vdW-DF-cx run on ScAgGe (space group #187) finished: density of electronic states g(E) within roughly 0.2 eV on either side of the Fermi level = 0.282 states/eV per atom
MACE-MPA-0 (machine-learned potential) run on YNiP₂(100) surface (space group #119), film thickness 7.5 Å finished: surface energy σ = 1.5 J m-2
r2SCAN run on Hf₂Zn₂Ga (space group #127) finished: unit cell dimension a = 6.441 angstrom, unit cell dimension c = 4.151 angstrom, density ρ = 10.75 g/cm3, average nearest-neighbor distance ⟨d_NN⟩ = 2.569 angstrom, shortest nearest-neighbor distance = 2.404 angstrom
HSE06 run on BaAuGe, (11-20) film, about 9 Å thick (on the ordered crystal's own axes), with Ca for the outermost Ba finished: E_vac − E_F = 3.9 eV
r2SCAN run on Hf6TiN7 (space group R-3), neutral Hf vacancy, 28-atom cell, from the pure elements (remark: doubtful) finished: formation energy = 1.3 eV
r2SCAN run on AuSbS2 (space group P-1), (001) surface, 11.9 Å film finished: calculated bandgap = 1.3 eV
PBEsol0 run on NaAuS₂O₈ (space group #14), neutral S antisite on the Au site (S_Au), 48-atom host supercell (remark: doubtful) finished: calculated largest E_g near the Fermi energy = 3.248 eV
r2SCAN run on Ba2TiRuO6 (space group I4/mmm), Sr substituting for Ba, 1 in 6 finished: unit cell dimension a = 5.634 angstrom, unit cell dimension c = 7.968 angstrom, avg. dopant–NN distance (12 neighbors) = 2.789 angstrom, change in cell volume per atom = -0.983 %
HSE06 run on TaNb₂Si₂(100) surface (space group #127), film thickness 13.4 Å (remark: doubtful: it includes the strain energy of another functional's geometry) finished: surface energy σ = 2.7 J m-2
BLYP run on SnGeSi₁₀ (space group #156), neutral vacant Ge site (Va_Ge), 48-atom supercell, elemental reference states (remark: doubtful: it includes the strain energy of another functional's geometry) finished: formation energy = 2.4 eV
r2SCAN run on Y₃Sb₂Te (space group #164) finished: atomic volume = 30 Å3/atom
r2SCAN run on Y₂AuCuSi₂ (space group #187), neutral vacant Si site (Va_Si) (next to 3 Au), 24-atom host supercell finished: density of electronic states g(E) within roughly 0.4 eV on either side of the Fermi level = 0.459 states/eV per atom
LDA run on Ti₂ZnAl (space group #123), neutral Ti antisite on the Zn site (Ti_Zn), 32-atom host supercell finished: density of electronic states g(E) within roughly 0.4 eV on either side of the Fermi level = 1.004 states/eV per atom
r2SCAN run on pyroxene SrCoGe₂O₆ finished: formation enthalpy = -2.0 eV/atom
revTPSS run on pyrite-type GeN₂(001) surface, film thickness 11.7 Å finished: calculated E_g (direct) = 1.997 eV
PBEsol+DMFT run on MnCuGa(10-10) surface (space group #189), film thickness 8.1 Å finished: largest screened d-shell local moment in the paramagnetic phase = 3.731 μB, highest instantaneous on-site magnetic moment of the d electrons = 3.832 μB
r²SCAN+rVV10 run on α-As2Te3 (space group C2/m), Au substituting for Te (site 3 of 3), 1 in 18 finished: calculated HOMO-LUMO energy gap ΔE_HL = 0.000 eV
r2SCAN run on Cs₅CuBi₂(11-20) surface (space group #166), film thickness 16.1 Å finished: ionization potential = 2.1 eV
r²SCAN+rVV10 run on Si5GeSn4 (space group I-4m2), neutral Si-on-Sn antisite (site 1 of 2), 30-atom cell, from the pure elements (remark: doubtful: it includes the strain energy of another functional's geometry) finished: formation energy = 0.0 eV
PBEsol run on RbTlI₂(10-10) surface (space group #166), film thickness 4.3 Å finished: calculated bandgap = 1.7 eV
PBEsol run on Nb₄Rh₅As₅ (space group #5), substitutional Fe on the Rh site (Fe_Rh) (7-fold site), site fraction 1/10 finished: net spin magnetisation per cell = 1 μB, largest on-site spin moment = 0.898 μB
r2SCAN run on TaNb2Ge2 (space group P4/mbm) finished: atomic volume = 17 Å3/atom
HSE06 run on BaInSb(001) surface (space group #62), film thickness 9.9 Å (remark: doubtful: it includes the strain energy of another functional's geometry) finished: surface energy σ = 0.4 J m-2
HSE06+D3(BJ) run on O1-NiO₂ (space group #164), substitutional Br on the O site (Br_O), doped with 8.33% bromine finished: calculated largest E_g near the Fermi energy = 0.829 eV, calculated HOMO-LUMO energy gap ΔE_HL = 0.000 eV, net spin magnetisation per cell = 1 μB, largest on-site spin moment = 0.549 μB